Simulation summary

When CH3CH adsorbed on Rh(111) is calculated with rev-vdW-DF2 (remark: some starts fell apart, so it may be short-lived), the shortest bond from adsorbate C to surface Rh is 2.02 Å, the shortest bond from adsorbate H to surface Rh is 1.72 Å, the longest C-H bond length within the adsorbate is 1.25 Å and the C-C bond length within the adsorbate is 1.51 Å.